Formula  System  Theory  Result
product-side complex on the gas-phase ligand-exchange pathway from TiF₄ + Si₂H₆ to TiHF₃ + SiH₃SiH₂F  singlet spin state  ωB97X-D3(BJ)  entropy change from the isolated reactants at 298 K and 1 bar -125.6 J/(mol K); total Hirshfeld charge of the reactant 1 fragment -0.15 e
reactant complex of the gas-phase reaction Ti(N(CH3)2)4 + SiH(NH2)3 → TiH(N(CH3)2)3 + Si(NH2)3(N(CH3)2)  singlet; second reactant: a molecular model of a hydride on nitride; surface modeled: silicon nitride  ωB97X-D3(BJ)  entropy change from the isolated reactants at 298 K and 1 bar -241.4 J/(mol K); Ti···N separation in the additional bonding contact between the reactants 2.37 angstrom; Mayer bond index of the additional Ti–N bond joining the two reactants 0.32; Ti···Si separation in the additional bonding contact between the reactants 2.75 angstrom; Mayer bond index of the additional Ti–Si bond joining the two reactants 0.22; total Hirshfeld charge of the reactant 1 fragment -0.02 e
reactant complex of the gas-phase reaction MoH2Cp2 + Si(OH)2(OSiH3)2 → MoH(OSi(OH)(OSiH3)2)Cp2 + H2  singlet; second reactant: a molecular model of a geminal silanol; surface modeled: silica  ωB97X-D3(BJ)  entropy change from the isolated reactants at 298 K and 1 bar -185.4 J/(mol K); total Hirshfeld charge of the reactant 1 fragment 0.15 e
an intermediate of the gas-phase ligand exchange Al(CH3CH(CH3)O)(CH3)2 + BH3 → AlH(CH3CH(CH3)O)(CH3) + BH2CH3  singlet, with both the old and the new bonds  ωB97X-D3(BJ)  entropy change from the isolated reactants at 298 K and 1 bar -179.5 J/(mol K); Al···B separation in the additional bonding contact between the reactants 2.17 angstrom; Mayer bond index of the additional Al–B bond joining the two reactants 0.34; total Hirshfeld charge of the reactant 1 fragment 0.22 e
the product complex of the gas-phase reaction Si(CH3)2(N(CH3)2)2 + Si(CH3)(OSiH3)3 → Si(CH3)3(N(CH3)2) + Si(OSiH3)3(N(CH3)2)  singlet; second reactant: a molecular model of a methyl; surface modeled: a low-k organosilicate  ωB97X-D3(BJ)  entropy change from the isolated reactants at 298 K and 1 bar -198.9 J/(mol K); total Hirshfeld charge of the reactant 1 fragment 0.10 e
product complex for MoCl₅ + Si(OSiH₃)₃ → MoCl₄ + SiCl(OSiH₃)₃ in the gas phase  triplet; second reactant: a molecular model of an E′ centre, which is a threefold Si with an unpaired electron; surface modeled: silica  ωB97X-D3(BJ)  entropy change from the isolated reactants at 298 K and 1 bar -209.4 J/(mol K); total Hirshfeld charge of the reactant 1 fragment -0.11 e; total spin population on the atoms of the first reactant 1.99
product-side complex on the gas-phase ligand-exchange pathway from AlF₃ + AlH₃ to AlHF₂ + AlH₂F  singlet spin state  ωB97X-D3(BJ)  entropy change from the isolated reactants at 298 K and 1 bar -145.6 J/(mol K); F···Al separation in the additional bonding contact between the reactants 1.84 angstrom; Mayer bond index of the additional F–Al bond joining the two reactants 0.56; total Hirshfeld charge of the reactant 1 fragment -0.06 e
gas-phase ligand-exchange intermediate (reactants RhCl(CO)₂ + Zn(C₂H₅)₂, products Rh(C₂H₅)(CO)₂ + Zn(C₂H₅)Cl)  on the singlet surface, new bonds made with the old ones still present  ωB97X-D3(BJ)  entropy change from the isolated reactants at 298 K and 1 bar -189.7 J/(mol K); Rh···Zn separation in the additional bonding contact between the reactants 2.50 angstrom; Mayer bond index of the additional Rh–Zn bond joining the two reactants 0.25; total Hirshfeld charge of the reactant 1 fragment -0.07 e
product complex of the gas-phase protolysis Cu(Me-amd) + HCl → CuCl + HMe-amd  singlet; HMe-amd: N,N'-dimethylacetamidine, Me-amd: N,N'-dimethylacetamidinate  ωB97X-D3(BJ)  entropy change from the isolated reactants at 298 K and 1 bar -149.2 J/(mol K); total Hirshfeld charge of the reactant 1 fragment 0.35 e
intermediate of the gas-phase ligand exchange Sc(N(CH3)2)3 + AlH3 → ScH(N(CH3)2)2 + AlH2(N(CH3)2)  on the singlet surface, new bonds made with the old ones still present  ωB97X-D3(BJ)  entropy change from the isolated reactants at 298 K and 1 bar -162.2 J/(mol K); Sc···Al separation in the additional bonding contact between the reactants 2.90 angstrom; Mayer bond index of the additional Sc–Al bond joining the two reactants 0.21; total Hirshfeld charge of the reactant 1 fragment 0.15 e
gas-phase encounter complex of MoCl₅ and Si(NH₂)₄ leading to Mo(NH₂)Cl₄ and SiCl(NH₂)₃  doublet; second reactant: a molecular model of an amino group; surface modeled: silicon nitride  ωB97X-D3(BJ)  entropy change from the isolated reactants at 298 K and 1 bar -179.4 J/(mol K); total Hirshfeld charge of the reactant 1 fragment -0.17 e; total spin population on the atoms of the first reactant 1.00
intermediate of the gas-phase reaction MoOCl4 + Si(OSiH3)3 → MoCl4 + Si(O)(OSiH3)3  doublet, with both the old and the new bonds; second reactant: a molecular model of an E′ centre, which is a threefold Si with an unpaired electron; surface modeled: silica  ωB97X-D3(BJ)  entropy change from the isolated reactants at 298 K and 1 bar -206.2 J/(mol K); total Hirshfeld charge of the reactant 1 fragment -0.19 e; total spin population on the atoms of the first reactant 1.00